DFT results

Task: estimate the rev-vdW-DF2 result for MoOCl2 adsorbed on Si-terminated Mo3Si(110) (remark: this method missed its lab check on binding energies; some starts fell apart, so it may be short-lived).
Answer: ΔG_ads (harmonic approximation, 200 °C, 10 Pa) -2.37 eV, ΔG_ads (harmonic approximation, 300 °C, 10 Pa) -2.06 eV and ΔG_ads (harmonic approximation, 400 °C, 10 Pa) -1.77 eV

Q: What does RPBE//rev-vdW-DF2 give for CH3CH2I(ads) on W(110) (remark: the same calculation in rev-vdW-DF2 missed its lab check on binding energies)?
A: The ΔG_ads (harmonic approximation, 200 °C, 10 Pa) is 0.69 eV, the ΔG_ads (harmonic approximation, 300 °C, 10 Pa) is 0.93 eV and the ΔG_ads (harmonic approximation, 400 °C, 10 Pa) is 1.17 eV.

Q: What does RPBE//rev-vdW-DF2 give for Al(N(CH3)2)Cl2 on the Al-terminated Al3Ta(110) surface (remark: the same calculation in rev-vdW-DF2 missed its lab check on binding energies)?
A: The ΔG_ads (harmonic approximation, 200 °C, 10 Pa) is -0.09 eV, the ΔG_ads (harmonic approximation, 300 °C, 10 Pa) is 0.20 eV and the ΔG_ads (harmonic approximation, 400 °C, 10 Pa) is 0.49 eV.

Q: What does rev-vdW-DF2 give for SiI3CH2CHCH2 adsorbed on Si-terminated IrSi(011) (axes b < a < c) (remark: this method missed its lab check on binding energies)?
A: The ΔG_ads (harmonic approximation, 200 °C, 10 Pa) is 0.01 eV, the ΔG_ads (harmonic approximation, 300 °C, 10 Pa) is 0.34 eV and the ΔG_ads (harmonic approximation, 400 °C, 10 Pa) is 0.67 eV.

Task: estimate the optB88-vdW//rev-vdW-DF2 result for SiBrCl3/Mo5Si3(110) (Si-terminated) (remark: the same calculation in rev-vdW-DF2 missed its lab check on binding energies).
Answer: ΔG_ads (harmonic approximation, 200 °C, 10 Pa) 0.71 eV, ΔG_ads (harmonic approximation, 300 °C, 10 Pa) 0.95 eV and ΔG_ads (harmonic approximation, 400 °C, 10 Pa) 1.20 eV

Q: What does RPBE//rev-vdW-DF2 give for SiFI3 adsorbed on the Si-terminated (112) surface of tetragonal MoSi2 (remark: the same calculation in rev-vdW-DF2 missed its lab check on binding energies; an adsorbate has partly split)?
A: The ΔG_ads (harmonic approximation, 200 °C, 10 Pa) is 0.61 eV, the ΔG_ads (harmonic approximation, 300 °C, 10 Pa) is 0.85 eV and the ΔG_ads (harmonic approximation, 400 °C, 10 Pa) is 1.10 eV.

Task: estimate the optB88-vdW//rev-vdW-DF2 result for MoH2Cp2 adsorbed on Mo(321) (remark: the same calculation in rev-vdW-DF2 missed its lab check on binding energies).
Answer: ΔG_ads (harmonic approximation, 200 °C, 10 Pa) -3.14 eV, ΔG_ads (harmonic approximation, 300 °C, 10 Pa) -2.87 eV and ΔG_ads (harmonic approximation, 400 °C, 10 Pa) -2.60 eV

Task: estimate the optB88-vdW//rev-vdW-DF2 result for AlH2(dmap) adsorbed on Al-terminated θ-CuAl2(001) (dmap: 1-dimethylamino-2-propoxide) (remark: the same calculation in rev-vdW-DF2 missed its lab check on binding energies).
Answer: ΔG_ads (harmonic approximation, 200 °C, 10 Pa) -0.81 eV, ΔG_ads (harmonic approximation, 300 °C, 10 Pa) -0.51 eV and ΔG_ads (harmonic approximation, 400 °C, 10 Pa) -0.21 eV

Task: estimate the r²SCAN+rVV10//rev-vdW-DF2 result for adsorbed AlI on Al/Ir-terminated IrAl(110) (remark: the same calculation in rev-vdW-DF2 missed its lab check on binding energies).
Answer: ΔG_ads (harmonic approximation, 200 °C, 10 Pa) -2.74 eV, ΔG_ads (harmonic approximation, 300 °C, 10 Pa) -2.49 eV and ΔG_ads (harmonic approximation, 400 °C, 10 Pa) -2.24 eV

Q: What does r²SCAN+rVV10//rev-vdW-DF2 give for PhEt adsorbed on Ru(0001) (PhEt: ethylbenzene) (remark: the same calculation in rev-vdW-DF2 missed its lab check on binding energies)?
A: The ΔG_ads (harmonic approximation, 200 °C, 10 Pa) is -1.71 eV, the ΔG_ads (harmonic approximation, 300 °C, 10 Pa) is -1.43 eV and the ΔG_ads (harmonic approximation, 400 °C, 10 Pa) is -1.15 eV.

Q: What does optB88-vdW//rev-vdW-DF2 give for CH3CH2I(ads) on Ir(111) (remark: the same calculation in rev-vdW-DF2 missed its lab check on binding energies)?
A: The ΔG_ads (harmonic approximation, 200 °C, 10 Pa) is 0.09 eV, the ΔG_ads (harmonic approximation, 300 °C, 10 Pa) is 0.33 eV and the ΔG_ads (harmonic approximation, 400 °C, 10 Pa) is 0.58 eV.

Q: What does rev-vdW-DF2 give for CHCCHO(ads) on Co(0001) (remark: this method missed its lab check on binding energies)?
A: The ΔG_ads (harmonic approximation, 200 °C, 10 Pa) is -1.97 eV, the ΔG_ads (harmonic approximation, 300 °C, 10 Pa) is -1.67 eV and the ΔG_ads (harmonic approximation, 400 °C, 10 Pa) is -1.38 eV.

Task: estimate the RPBE//rev-vdW-DF2 result for SiI2 adsorbed on Si-terminated CoSi2(111) (remark: the same calculation in rev-vdW-DF2 missed its lab check on binding energies).
Answer: ΔG_ads (harmonic approximation, 200 °C, 10 Pa) -0.23 eV, ΔG_ads (harmonic approximation, 300 °C, 10 Pa) 0.05 eV and ΔG_ads (harmonic approximation, 400 °C, 10 Pa) 0.32 eV

Q: What does rev-vdW-DF2 give for surface-bound HN(CH3)2 on (001)-oriented, Mo/N-terminated beta-phase Mo2N (remark: this method missed its lab check on binding energies)?
A: The ΔG_ads (harmonic approximation, 200 °C, 10 Pa) is -0.19 eV, the ΔG_ads (harmonic approximation, 300 °C, 10 Pa) is 0.07 eV and the ΔG_ads (harmonic approximation, 400 °C, 10 Pa) is 0.33 eV.

Task: estimate the RPBE//rev-vdW-DF2 result for CH3C(O)CHCCH2 adsorbed on Al/Sc-terminated Al3Sc(111) (remark: the same calculation in rev-vdW-DF2 missed its lab check on binding energies).
Answer: ΔG_ads (harmonic approximation, 200 °C, 10 Pa) -0.28 eV, ΔG_ads (harmonic approximation, 300 °C, 10 Pa) 0.03 eV and ΔG_ads (harmonic approximation, 400 °C, 10 Pa) 0.34 eV

Q: What does RPBE//rev-vdW-DF2 give for WO2I2 adsorbed on the Si-terminated (112) surface of tetragonal WSi2 (remark: the same calculation in rev-vdW-DF2 missed its lab check on binding energies; the surface itself rearranges; some starts fell apart, so it may be short-lived)?
A: The ΔG_ads (harmonic approximation, 200 °C, 10 Pa) is -0.03 eV, the ΔG_ads (harmonic approximation, 300 °C, 10 Pa) is 0.27 eV and the ΔG_ads (harmonic approximation, 400 °C, 10 Pa) is 0.56 eV.

Q: What does optB88-vdW//rev-vdW-DF2 give for AlI adsorbed on Al/Co-terminated CoAl(110) (remark: the same calculation in rev-vdW-DF2 missed its lab check on binding energies)?
A: The ΔG_ads (harmonic approximation, 200 °C, 10 Pa) is -1.76 eV, the ΔG_ads (harmonic approximation, 300 °C, 10 Pa) is -1.51 eV and the ΔG_ads (harmonic approximation, 400 °C, 10 Pa) is -1.27 eV.

Task: estimate the optB88-vdW//rev-vdW-DF2 result for CH3CHCH2 adsorbed on the nitrogen-terminated (10-11) face of epsilon-phase TaN (remark: the same calculation in rev-vdW-DF2 missed its lab check on binding energies).
Answer: ΔG_ads (harmonic approximation, 200 °C, 10 Pa) -0.70 eV, ΔG_ads (harmonic approximation, 300 °C, 10 Pa) -0.41 eV and ΔG_ads (harmonic approximation, 400 °C, 10 Pa) -0.14 eV

Q: What does RPBE//rev-vdW-DF2 give for SiH2I2 on the Ru/Si-terminated CsCl-type RuSi(110) surface (remark: the same calculation in rev-vdW-DF2 missed its lab check on binding energies)?
A: The ΔG_ads (harmonic approximation, 200 °C, 10 Pa) is 0.48 eV, the ΔG_ads (harmonic approximation, 300 °C, 10 Pa) is 0.75 eV and the ΔG_ads (harmonic approximation, 400 °C, 10 Pa) is 1.01 eV.

Q: What does optB88-vdW//rev-vdW-DF2 give for C2H6(ads) on Rh(211) (remark: the same calculation in rev-vdW-DF2 missed its lab check on binding energies)?
A: The ΔG_ads (harmonic approximation, 200 °C, 10 Pa) is 0.58 eV, the ΔG_ads (harmonic approximation, 300 °C, 10 Pa) is 0.78 eV and the ΔG_ads (harmonic approximation, 400 °C, 10 Pa) is 0.98 eV.

Q: What does r²SCAN+rVV10//rev-vdW-DF2 give for cyclo[C(CH2CH3)(SiCl3)CHCHCHCH] adsorbed on Ni/Si-terminated NiSi(010) (axes b < a < c) (remark: the same calculation in rev-vdW-DF2 missed its lab check on binding energies)?
A: The ΔG_ads (harmonic approximation, 200 °C, 10 Pa) is -0.93 eV, the ΔG_ads (harmonic approximation, 300 °C, 10 Pa) is -0.60 eV and the ΔG_ads (harmonic approximation, 400 °C, 10 Pa) is -0.28 eV.

Task: estimate the r²SCAN+rVV10//rev-vdW-DF2 result for MeCpH adsorbed on Sc/Si-terminated ScSi(010) (axes c < a < b) (MeCpH: 1-methylcyclopentadiene) (remark: the same calculation in rev-vdW-DF2 missed its lab check on binding energies).
Answer: ΔG_ads (harmonic approximation, 200 °C, 10 Pa) -0.23 eV, ΔG_ads (harmonic approximation, 300 °C, 10 Pa) 0.05 eV and ΔG_ads (harmonic approximation, 400 °C, 10 Pa) 0.33 eV

Q: What does r²SCAN+rVV10//rev-vdW-DF2 give for Al(N(CH3)2)2Br/Al3Ti(110) (Al-terminated) (remark: the same calculation in rev-vdW-DF2 missed its lab check on binding energies)?
A: The ΔG_ads (harmonic approximation, 200 °C, 10 Pa) is -1.45 eV, the ΔG_ads (harmonic approximation, 300 °C, 10 Pa) is -1.12 eV and the ΔG_ads (harmonic approximation, 400 °C, 10 Pa) is -0.81 eV.

Q: What does r²SCAN+rVV10//rev-vdW-DF2 give for SiCl3F/NiSi2(111) (Si-terminated) (remark: the same calculation in rev-vdW-DF2 missed its lab check on binding energies)?
A: The ΔG_ads (harmonic approximation, 200 °C, 10 Pa) is 0.80 eV, the ΔG_ads (harmonic approximation, 300 °C, 10 Pa) is 1.04 eV and the ΔG_ads (harmonic approximation, 400 °C, 10 Pa) is 1.27 eV.